amorphous In-Ga-Zn-O (In:Ga:Zn = 5:1:3), metal with the most spin at an O vacancy holding one H (charge 0; with one electron trapped on metals)
functional: LAK on r2SCAN geometries
remark: not checked against measurements; a learned potential made the glass; the isotropic part lacks core polarization; such forms are almost never the stable ones; some sites may ionize in a larger cell; some sites aren't minima in HSE06; some sites ionize in HSE06
⟨A_iso(¹¹⁵In)⟩ over 4 sites where that is In: 3321 MHz
isotropic hyperfine coupling constant (hfcc) of indium-115, minimum for the 4 sites in which that atom is indium: 1508 MHz
maximum ¹¹⁵In a_iso across the 4 sites where that metal is indium: 5605 MHz
¹¹⁵In isotropic hyperfine constant a_iso, 1σ over 4 sites where that metal is In: 1707 MHz